[rev-vdW-DF2] the reaction Ni(acac)2* + H* → Ni(acac)* + Hacac* on Ni/Si-terminated NiSi(111) precovered with 2.6 H per nm², 1.54 nm² cell, Hacac: acetylacetone (enol), acac: acetylacetonate (remark: this method missed its lab check on clean surfaces' barriers; the layer rearranges into a higher form than its reference, and a lower one may exist; only an estimate, as no saddle converged): activation energy Ea (reference: reactants adsorbed separately) = 1.10 eV
[rev-vdW-DF2] dissociation of adsorbed RuHCl(CO)3 into RuCl(CO)3* and H* on Al-terminated RuAl(100) (remark: this method puts whole depositions too far uphill): reaction energy for separately adsorbed reactants and products = -0.08 eV
[LAK on r²SCAN geometries] amorphous In-Ga-Zn oxide (In:Ga:Zn = 1:3:2), O atom (neighbours Ga at 1.86 Å (which has 4 O), Ga at 1.88 Å (4 O), Zn at 1.95 Å (4 O); 2.41 Å from the defect) at an O vacancy holding one H (charge +1; as H on metal; the missing O was bonded to 2 In, 1 Ga and 1 Zn; nearest metals In at 2.1 Å, In at 2.2 Å, Ga at 2.2 Å, Zn at 2.6 Å and Zn at 3.6 Å) (remark: such values missed their lab check; a learned potential made the glass): oxygen-17 quadrupolar coupling C_Q = 5.14 MHz, electric-field-gradient (EFG) asymmetry η = 0.28
[a collision-limit estimate on PBE0-D3(BJ)] gas-phase reaction Sn(NMe2)2 → Sn(NMe2) + NMe2 (remark: not checked against measurements): log10 of the upper-bound first-order rate constant (s⁻¹) in the high-pressure limit at 200 °C = -6.7, log10 of the upper-bound first-order rate constant (s⁻¹) in the high-pressure limit at 300 °C = -2.2, log10 of the upper-bound first-order rate constant (s⁻¹) in the high-pressure limit at 400 °C = 1.0
[scalar-relativistic PBE0] isolated neutral B–Ti diatomic system, lowest-lying state found, central collision (b = 0), energy in the centre-of-mass frame (remark: not checked against measurements): classical turning point at 1000 eV = 0.3064 angstrom, classical turning point at 3000 eV = 0.1824 angstrom
[r²SCAN+rVV10] Pca2_1 ZrO2 (100) slab in vacuum (6 cation layers), polar axis c, 1×2 cell, bare, doped with 1 Al for Zr and 1 interstitial H per 51 Å² cell, dopants in the outermost cation layer (remark: not checked against measurements; the doped film is only metastable): solution energy (corundum and H2O consumed, monoclinic ZrO2 formed) = -1.042 eV per Al, change in vacuum-level discontinuity on dopant incorporation (surface near the dopants minus remote surface) = -0.01 eV
[r²SCAN+rVV10] (Si_Hf, V_O) defect pair at the 180° domain wall parallel to (010) in the polar orthorhombic Pca2₁ phase of Hf0.5Zr0.5O2, tetragonal pattern preserved, polar layers aligned, layered cation ordering along c, charge state 0, defect at (0, 0, 0) and (0.25, -0.25, 0.25) in the nonpolar parent cell, 3-fold coordinated O site, one defect per 53 Å² of wall area, wall motion with O remaining inside its cation tetrahedron (remark: not checked against measurements; the defect partly reverses its neighbours; the wall slides freely from some places; only estimated from the clean wall's barrier): overall energy barrier for the domain wall to pass the defect, easier direction = 1.246 eV, Ea for domain-wall motion past the defect (overall, hard direction) = 1.335 eV
[r²SCAN-D4/SMD//B3LYP-D4] the aqueous oxidation of the Si-Si bond of SiH(GeH3)(SiH3)-SiH3 (a cluster model of SiGe) by HO2⁻, 3 further explicit waters, etchant at 1 mol/L, an alternative to the lowest path found, multistep oxidation (remark: this method missed its lab check): overall free-energy barrier ΔG‡ (25 °C, largest climb from the reactants or any earlier minimum) = 34.8 kJ mol⁻¹